Sn2S3Te (Ima2), neutral O interstitial, 24-atom cell / r²SCAN (remark: doubtful: the average over energy may be far from the value at the Fermi level itself, and can even change the other way) / density of states within about 0.4 eV of the Fermi energy: 0.081 states/eV per atom
Cd1 Hg2 Se6 Zn3 (010) (Cm, No. 8), thickness t = 12.7 Å / PBE+D3(BJ)+U (remark: doubtful: it includes the strain energy of another functional's geometry) / E_surf: 0.36 J/m^2
Hf2 S3 Se5 Sn2 (Cm, No. 8), 2D form, number of layers: 2 / PBE+D3(BJ) (remark: doubtful) / EA: 5.21 eV
Ga1 In3 S1 Se3 (P3m1, No. 156), neutral sulfur vacancy, 32-atom supercell, referenced to the pure elements / PET-OMat-S (machine-learned potential) (remark: doubtful: it includes the strain energy of another functional's geometry) / defect formation energy: 2.11 eV